With DFT-PBEsol, we obtain for K2TlInCl8 (space group I-4) (remark: doubtful) a harmonic mean of the directional hole effective masses of 2.502 m_0.
With DFT-PBEsol, we obtain for Ge3Si6C (space group Cm) (-3% uniaxial strain along [001]) (remark: without LO-TO splitting) a highest optical phonon frequency at Γ of 654 cm⁻¹.
With DFT-r2SCAN, we obtain for ordered In0.25Al0.75N (space group P3m1) ((0001) biaxial strain, ε = +2.4%) an E_strained − E_unstrained of 15.33 meV/atom and a mean in-plane stress σ_∥ (positive = tensile) of 8.600 GPa.
With AM05, we obtain for MgMn4Sn (space group F-43m) a theoretical bandgap of 0.0 eV.
With PET-OMAD-S (machine-learned potential), we obtain for PdSn2 (space group Fm-3m) an incompressibility of 87 GPa.
With DFT-HSE06, we obtain for Ca2PdZn3 (space group R-3m) an E_form of -0.4 eV per atom.
With DFT-r2SCAN, we obtain for ordered Ge0.75Si0.25 (space group Pmma) ((010) biaxial strain, ε = -1.5%) an E_strained − E_unstrained of 5.871 meV/atom and a mean in-plane stress σ_∥ (positive = tensile) of -2.898 GPa.
Calculations on CaAuCuSi2 (space group F222) with DFT-PBEsol yield a volume per atom of 17 Å3/atom.
Calculations on PtAgCu (space group P3m1) with SevenNet-l3i5 (machine-learned potential) yield a lowest q = 0 optical phonon frequency ν_opt (minus sign if imaginary) of 57.00 cm⁻¹.
With rSCAN, we obtain for Ru3P2 (space group P-3m1) (remark: doubtful: it includes the strain energy of another functional's geometry) an E_form of -0.5 eV per atom.
With DFT-HSE06, we obtain for Ca2LaTaO6 (space group R-3) (remark: doubtful: it includes the strain energy of another functional's geometry) an E_form of -3.2 eV per atom.
Calculations on cristobalite-type aluminum phosphate (space group I-4) with DD-r2SCANH yield a theoretical bandgap of 10.6 eV. When AlPO4 (phase not stated) is measured, the optical gap is 8.1 eV.
With HISS, we obtain for V3Ag4 (space group P6/mmm) a D(E) averaged from about 0.2 eV below to about 0.2 eV above E_F of 0.330 states/eV per atom.
Calculations on MoRh5 (space group P-62m) with DFT-r2SCAN yield a D(E) averaged from about 0.2 eV below to about 0.2 eV above E_F of 1.088 states/eV per atom, a Drude plasma energy ħω_p averaged over directions of 5.294 eV, an in-plane Drude plasma frequency of 4.702 eV, an intraband plasma energy for polarisation parallel to the c axis of 6.313 eV, a direction-averaged ρλ of 7.596 10⁻¹⁶ Ω m² and an in-plane ρ_0 × λ (⊥ c) of 10.23 10⁻¹⁶ Ω m².
With DFT-PBEsol, we obtain for Mg3PtAl3Si2 (space group P-62m) a lowest q = 0 optical phonon frequency ν_opt (minus sign if imaginary) of 133.7 cm⁻¹, a phonon-limited basal-plane resistivity at 300 K of 13.71 uOhm cm, a ρ_ph(300 K) along c of 8.505 uOhm cm, a λ_e-ph of 0.193 and a 300 K electron mean free path of 20.63 nm.
Calculations on Rb3K2AgO2Te (space group P-4m2) with DFT-PBEsol yield an ε_∞ (isotropic average) of 3.489 and a long-wavelength index of refraction (isotropic average) of 1.868.